We ran HSE on a Ti<sub>Hf</sub>-F<sub>O</sub> pair in hafnium(IV) oxide (space group Pca2<sub>1</sub>) (charge +2, spin 1/2, on the O site with 3 Hf at a mean 2.10 Å, about C1 symmetry, nucleus: Hf with 7 O at 2.02 to 2.33 Å, 2.33 Å from the atom with the most spin) (remark: the electron may be partly the host's own) and found that its local spin population from Voronoi analysis is -0.004 electrons and its d-orbital spin population in the atom's PAW sphere is -0.004 electrons.
When a Sc<sub>Si</sub>-O<sub>C</sub> pair in 4H-carborundum (space group P6<sub>3</sub>mc) (4H polytype, charge 0, spin 1/2, on the hexagonal site of C and the quasi-cubic site of Si, about C1 symmetry, nucleus: Si with 4 C at 1.87 to 1.89 Å, 2.93 Å from the atom with the most spin) is calculated with HSE, the local spin population from Voronoi analysis is 0.028 electrons, the s-projected spin magnetization within the atom's PAW sphere is 0.004 electrons, the p-orbital spin population in the atom's PAW sphere is 0.006 electrons and the d-orbital spin population in the atom's PAW sphere is 0.006 electrons.